compound  system  functional  remark  result
CH3I/Cu(111), clean surface  coverage 1.14 per nm², intact  vdW-DF2  the same calculation in r2SCAN+rVV10 missed its lab check  ΔE_ads (negative means binding) -0.36 eV
AlH2(dmap) adsorbed on Al/Ni-terminated NiAl(110)  dmap: 1-dimethylamino-2-propoxide  rev-vdW-DF2  this method missed its lab check  binding energy to the surface (negative if bound) -2.17 eV; formation energy (reference states: Al(s), CH4(g), H2O(g), NH3(g), H2(g)) 1.56 eV
EtNH2 adsorbed on TiN(111), with a full layer of NH in the places of the next N  coverage 1.08 per nm², intact  vdW-DF2  not checked against measurements; an idealized termination  ΔE_ads (negative means binding) -0.34 eV
CpH* on CoAl(110) (Al/Co termination)  -  r²SCAN+rVV10//rev-vdW-DF2  the same calculation in rev-vdW-DF2 missed its lab check; the slab's lower magnetic state isn't used  binding energy to the surface (negative if bound) -2.39 eV; ΔE_form (ref. CH4(g) and H2(g)) 4.37 eV
SiCl4(ads) on a-HfO2, OH site density 6.7 /nm²  coverage 0.84 per nm², intact  RPA+rSE@PBEsol//r²SCAN+rVV10  not checked against measurements; one small patch, and a learned potential made the glass; at best metastable, as a reacted form is lower in r2SCAN+rVV10  ΔE_ads (negative means binding) -1.38 eV
AlMe2Cl adsorbed on α-cristobalite SiO2(101) with 2.4 OSiMe3 and 2.4 OH per nm²  coverage 0.61 per nm², intact  RPA@PBEsol//r²SCAN+rVV10  not checked against measurements; distant slab atoms move, so it may depend on the cell's size; one of several forms of this termination; counts from the monomer, though the vapour can be largely dimers  ΔE_ads (negative means binding) -0.90 eV
SiH4* on Si-terminated CoSi2(111) precovered by CO* at 3.6 nm⁻²  1.12 nm² cell  optB88-vdW//rev-vdW-DF2  the same calculation in rev-vdW-DF2 missed its lab check on clean surfaces  binding energy to the surface (negative if bound) -0.35 eV; adsorption energy relative to that on the clean surface (positive = destabilized) -0.09 eV
SiF2 adsorbed on Ru/Si-terminated CsCl-type RuSi(110)  -  RPBE//rev-vdW-DF2  the same calculation in rev-vdW-DF2 missed its lab check  binding energy to the surface (negative if bound) -1.84 eV; formation energy relative to HF(g), SiH4(g) and H2(g) -2.73 eV